Computed values

OH-terminated α-cristobalite SiO₂(101), 4.9 single SiOH/nm², reaction O-AlEt2* + O3 → O-AlEt(OOOEt)* (oxidant's insertion; following O-H* + AlEt3 → O-AlEt2* + C2H6; the grafted Al is bonded to one O and one OH of the surface), surface cell area 1.63 nm²
functional: rev-vdW-DF2//r2SCAN+rVV10
remark: not checked against measurements; an electron probably moves on adsorption; the surface has already gained unpaired spins
ΔE_ads before reaction (negative if bound): -1.25 eV